Simulation summary

| Compound | Symmetry | Case | Theory | Remark | Result |
|---|---|---|---|---|---|
| polar orthorhombic (Pca21) ZrO2 with Ba on 6.25% of the cation sites and Nb on 12.5% of the cation sites | - | stress-free, one quasi-random Zr26Nb4Ba2O64 cell, single domain, axis 1 the long one and 3 along the polarization as counted from fluorite | LDA | not checked against measurements | piezoelectric constant e33 -1.62 C/m²; piezoelectric constant e31 -1.68 C/m²; piezoelectric constant e32 -2.20 C/m²; piezoelectric constant e15 -0.23 C/m²; piezoelectric constant e24 0.70 C/m² |
| wurtzite ZnO | P63mc | Ag on Zn's site next to Na on Zn's site, charge 0, spin 1, about Cs symmetry, nucleus: Na with 4 O at 2.17 to 2.24 Å, part of the defect, 3.2 Å from the atom with the most spin | HSE06 | the isotropic part lacks core polarization | principal ²³Na hyperfine value (smallest in size) -0.41 MHz; principal ²³Na hyperfine value (middle in size) -1.80 MHz; principal ²³Na hyperfine value (largest in size) -2.32 MHz |
| inward P diffusion at Rh(111) | - | 1.8 P atoms/nm² coverage, out of the favoured surface site into the favoured site 2.15 to 4.3 Å below the surface | BEEF-vdW + harmonic transition-state theory on rescaled rev-vdW-DF2 geometries and vibrations | not checked against measurements; the saddle leads to a state with a displaced host atom | log10 of the rate constant in s⁻¹ (200 °C) -22.3; log10 of the rate constant in s⁻¹ (300 °C) -16.2; log10 of the rate constant in s⁻¹ (400 °C) -11.9 |
| 2H-MoS₂ | - | complex of a N dopant on a S site and a P dopant on a S site, 2H polytype, at the measured lattice, charge 0, C3v symmetry, local vibrational mode: the highest of 2, 2-fold degenerate | r2SCAN | the structure may be metastable in r2SCAN | isotope shift of the harmonic wavenumber (¹⁵N in place of ¹⁴N at the defect's N) -19.8 cm-1 |
| interstitial F near the interface of amorphous HfO2 on amorphous InGaZnO4 | - | 5.0 Å into the amorphous InGaZnO4 from interface 2, bonded to 1 In + 1 Zn at charge -1 | HISS | one site in one model; shallow levels aren't counted | stable charge across the gap of amorphous InGaZnO4 -1 e |
| solid Fe(C10H16NO)(C5H5) (C10H16NO has SMILES CC([c-]1ccc(CO)c1)N(C)C) | - | molecular crystal structure, sp. gr. P212121, primitive cell containing 4 f.u. | rev-vdW-DF2 | this method missed its lab check on differences between like compounds; this functional's sublimation energies depend on the pseudopotentials | static sublimation energy (no vibrations) 142.4 kJ/mol; sublimation enthalpy at 298 K (estimated as the static energy minus 2RT) 137.4 kJ/mol; energy to separate the crystal into unrelaxed molecules 149.0 kJ/mol; energy change of a free molecule on relaxing from its shape in the crystal -6.6 kJ/mol |
| InAlP2 (P-4m2) with Be on 6.25% of the Al sites (6.8×10²⁰ cm⁻³) | - | ordered alloy, periodic array of neutral dopants, at the undoped r2SCAN lattice, no spin-orbit coupling | HSE06 on r²SCAN geometries | not checked against measurements | shift of the valence band edge on doping (aligned at the host's cores) 0.115 eV; spectral weight kept by the valence band edge 99 %; share of the valence band edge on Be 0.5 %; shift of the conduction band edge on doping (aligned at the host's cores) 0.068 eV; spectral weight kept by the conduction band edge 100 %; share of the conduction band edge on Be 0.6 % |
| bare (0001) β-Si₃N₄ | - | surface N atom (bonded to 3 Si; 0.4 Å below the adsorbate-free surface's top heavy atom; N-Si 1.72 to 1.87 Å) beside reacted MoF6 (split into F3Mo (on N) and 3 × F (on Si)), at a coverage of 0.67/nm² | r²SCAN ΔSCF on r²SCAN+rVV10 geometries | its lab check passed, but had no case like this; the surface is metastable, as it has a lower form; other products may be lower | core-level N 1s binding energy (from the vacuum level of the adsorbate-free surface, calibrated to one measured line) 402.54 eV; core-level N 1s binding-energy shift (relative to the substrate's own line) -0.10 eV; initial-state part of the N 1s shift (relative to the substrate's own line) 0.00 eV; final-state (screening) part of the N 1s shift (relative to the substrate's own line) -0.10 eV |
| ZnTe | F-43m | Ge on Zn's site, neutral, 1e20 defects/cm³ | r²SCAN + T-matrix and Boltzmann transport | this method missed its lab check | lattice thermal conductivity at 200 K 10.1 W/(m K); lattice thermal conductivity at 400 K 5.81 W/(m K); lattice thermal conductivity at 600 K 4.04 W/(m K) |
| InGaZnO₄ (amorphous, surface OH: 6.9 nm⁻²) | - | band of the W-F stretch of F bonded to W (the lower in wavenumber of 2 such; one mode per cell) at the reacting site after the step O-H* + O-WF5* → (O)2WF4* + HF (earlier: WF6 binds at O-H and loses F as HF), A_cell = 1.2 nm² | rev-vdW-DF2 | such values missed their lab check in r2SCAN+rVV10; one small patch, and a learned potential made the glass; the product may have lower forms | harmonic wavenumber 589 cm-1 |
| amorphous indium zinc oxide with an atomic In:Zn ratio of 2:1 | - | O atom (neighbours Zn at 2.06 Å (which has 4 O), In at 2.12 Å (5 O), In at 2.17 Å (6 O), In at 2.37 Å (6 O)), quenched, defect-free, sample ID 6 | HSE06 ΔSCF on r²SCAN geometries | not checked against measurements; a learned potential made the glass | core-level O 1s binding-energy shift (relative to its element's mean in the defect-free film) -0.44 eV |
| B-Nb₂O₅ | - | B dopant on a Nb site | HSE06 | the host's gap is unsure | transition level above valence band (+3/+2) 0.81 eV; transition level below conduction band (+3/+2) 3.27 eV; transition level above valence band (+2/-2) 1.81 eV; transition level below conduction band (+2/-2) 2.27 eV |